With HSE, we obtain for Ba4N2HBr (space group R-3m) (+1.5% equibiaxial strain in (0001), other strain components zero) a computed bandgap of 2.03 eV.
Calculations on RuPtO4 (space group Cmmm) (biaxial ε∥ = -2.4%, (001) plane) with AM05 yield a computed bandgap of 0.00 eV.
Calculations on SnCl2 (space group C2/m) with LDA yield a computed bandgap of 1.87 eV. In experiments on SnCl2 (Pnma), the band gap is 3.9 eV.
Calculations on Li2CdSnTe4 (space group I-42m) with r²SCANh yield a computed bandgap of 1.70 eV.
Calculations on Ba2IrZnO6 (space group Fm-3m) (biaxial ε∥ = +2%, (001) plane) with HSE (remark: not the ground state) yield a computed bandgap of 1.53 eV.
With HISS, we obtain for Cu2CdSnTe3S (space group Cm) a computed bandgap of 1.19 eV.
With r²SCAN0, we obtain for Na2SiSeO6 (space group R3) (+2.25% biaxial strain in the (11-20) plane, other dimensions held) a computed bandgap of 6.27 eV.
Calculations on NbNi2Si2 (space group I4/mmm) (with the lattice vectors of ZrNi2Si2) with OFR2 yield a computed bandgap of 0.00 eV.
Calculations on SiSe2 (space group I-42d) with GGA-PBEsol yield a computed bandgap of 2.26 eV. Experimentally, SiSe2 (phase not stated) has a band gap of 2.4 eV.
Calculations on CsRbNaAlH6 (space group F-43m) (+1% equibiaxial strain in (001), other strain components zero) with HSE yield a computed bandgap of 3.13 eV.
Calculations on MgHg3ZnTe5 (space group R3m) (ε = +2.4% along [11-20], all other strain components zero) with HSE yield a computed bandgap of 0.44 eV.
Calculations on Sn3GeTe4 (space group R3m) with LDA (remark: doubtful: the gap is so narrow that the bands may be crossed or inverted) yield a computed bandgap of 0.05 eV.
With HSE, we obtain for CaZrF6 (space group R-3) a computed bandgap of 9.26 eV.
Calculations on Hf2ZrS6 (space group Cm) with r²SCAN+D3(BJ) yield a computed bandgap of 1.30 eV.
With HSE, we obtain for BSb (space group P42/mnm) a computed bandgap of 1.17 eV.
Calculations on BaCrNiAs2 (space group I-4m2) (at 4 GPa) with HSE (remark: doubtful) yield a computed bandgap of 0.00 eV.